DFT results

According to hybrid DFT (HSE06), Hf₂GaP (Cmcm) has a theoretical E_gap of 0.0 eV.
At the RS-DDH level, CsNaMg2AsP (Imm2) shows a theoretical E_gap of 1.8 eV.